Calculated properties

| Compound | Space group | System | Functional | Remark | Result |
|---|---|---|---|---|---|
| tetragonal Pt2CuAl2 | P4/mbm | point defect Au_Pt, site fraction 1/12 | MACE-MPA-0 (machine-learned potential) | - | substitution energy 1.4 eV |
| (101) tetragonal Sc2Sb surface | P4/nmm | 11.0 Å slab | HISS+SOC | doubtful: it includes the strain energy of another functional's geometry | surface energy 1.5 J/m2 |